Computed values

Task: estimate the DFT-PBEsol result for Ba3SSe2 (#15).
Answer: computed direct band gap 2.032 eV

Q: What does DFT-PBEsol give for Ta2MoW5 (#115)?
A: The min. optical phonon freq. at Γ (imag. as negative) is 123.3 cm^-1, the phonon-limited basal-plane resistivity at 300 K is 5.179 μΩ cm, the 300 K lattice-scattering resistivity along c is 4.977 μΩ cm, the dimensionless electron–phonon coupling λel-ph is 0.224 and the average distance an electron travels between collisions at 300 K is 19.77 nm.

Task: estimate the DFT-r2SCAN result for Bi-I (uniaxially strained by +3% along [1-100]).
Answer: min. optical phonon freq. at Γ (imag. as negative) 62.36 cm^-1

Task: estimate the DFT-r2SCAN result for CsRb3K2As2 (#156) (uniaxially strained by -1% along [0001]).
Answer: total energy per atom referenced to zero strain 0.310 meV atom⁻¹ and uniaxial stress σ (positive in tension) -0.244 GPa